1. hexagonal SrIr₂In₉ in P6/mmm, V_In× (10-fold site), 36-atom cell: r2SCAN+D3(BJ)-ATM+SOC density of states within about 0.4 eV of the Fermi level 0.261 states/eV per atom